Simulation summary

| Crystal | System | Method | Remark | Distance from Ba to its nearest atom [Å] |
|---|---|---|---|---|
| an extra Ba atom in amorphous SiO2 | charge +2, mean over cells' lowest sites | DFT (r2SCAN) | this method missed its lab check; a learned potential made the glass | 2.73 |
| amorphous InGaZnO₄ with one added Ba atom | charge +2 e, most stable site in each amorphous cell, cell-averaged | DFT (r2SCAN) | this method missed its lab check; a learned potential made the glass | 2.54 |
| one Ba atom dissolved in the fluorosilicate dielectric (SiOF) with 7% F | charge +2 e, most stable site in each amorphous cell, cell-averaged | DFT (r2SCAN) | this method missed its lab check; the glass is a bond-switching model | 2.71 |